We ran rev-vdW-DF2 on r²SCAN+rVV10 geometries on single Ti atom on freestanding 1H-MoSe2 monolayer with two adjacent Se column vacancies (four Se atoms missing) (remark: not checked against measurements; leaving the opening costs more) and found that its permeation barrier across the sheet, referenced to the landing site is 0.88 eV and its out-of-plane migration barrier through the layer, starting at the deepest site is 0.81 eV.
When a single Ru atom on free-standing graphene with a V_C monovacancy, 4% biaxial tensile strain is calculated with rev-vdW-DF2 on r²SCAN+rVV10 geometries (remark: not checked against measurements; leaving the opening costs more), the permeation barrier across the sheet, referenced to the landing site is 2.34 eV.
We ran RPBE on r²SCAN+rVV10 geometries on one Ga atom on free-standing monolayer 1H-MoSe2 with one Se vacancy in the upper face (remark: not checked against measurements; assumes that the spin changes freely) and found that its activation energy for passing through the sheet from above, starting from the landing site is 3.70 eV and its through-layer migration barrier for an atom landing on the lower face, relative to its landing site is 3.31 eV.
When one Rh atom on free-standing pristine monolayer 1H-MoS2 is calculated with RPBE on r²SCAN+rVV10 geometries (remark: not checked against measurements), the permeation barrier across the sheet, referenced to the landing site is 4.44 eV.
We ran HSE06+rVV10 on r²SCAN+rVV10 geometries on single Cu atom on freestanding 1H-WS2 monolayer with two adjacent S vacancies in the top S layer (remark: not checked against measurements) and found that its activation energy for passing through the sheet from above, starting from the landing site is 4.54 eV and its through-layer migration barrier for an atom landing on the lower face, relative to its landing site is 3.34 eV.
We ran HSE06+rVV10 on r²SCAN+rVV10 geometries on one In atom on free-standing monolayer 1H-MoSe2 with two neighbouring empty Se columns (remark: not checked against measurements; leaving the opening costs more) and found that its permeation barrier across the sheet, referenced to the landing site is 0.36 eV.
We ran HSE06+rVV10 on r²SCAN+rVV10 geometries on Pb single atom + V_S(top) + V_S(bottom), nearest pair, in free-standing 1T-ZrS2 monolayer (remark: not checked against measurements; may not be converged; the empty opening is metastable; assumes that the spin changes freely) and found that its permeation barrier across the sheet, referenced to the landing site is 0.75 eV.
We ran r²SCAN+rVV10 on single Ag atom on freestanding 1T-TiS2 monolayer with one S vacancy in the top S layer (remark: not checked against measurements; assumes that the spin changes freely) and found that its activation energy for passing through the sheet from above, starting from the landing site is 2.26 eV and its through-layer migration barrier for an atom landing on the lower face, relative to its landing site is 1.96 eV.